Calculated properties

Q: What does r2SCAN+rVV10 give for an Al atom (in C2H6Al; bonded to 2 C, and to 3 Ir of the surface) of the adsorbed product of the step AlHMe2 → AlMe2* + H* on clean (111) surface of iridium (coverage 0.98 per nm²) (remark: the product may have lower forms)?
A: The shortest Al–C bond is 1.94 Å, the maximum Al–C bond length is 2.32 Å, the smallest r(Al–Ir) to a substrate atom is 2.46 Å, the max. Al-Ir bond length (adsorbate-substrate) is 2.61 Å and the z coordinate relative to the highest non-hydrogen atom of the slab without adsorbate is 2.0 Å.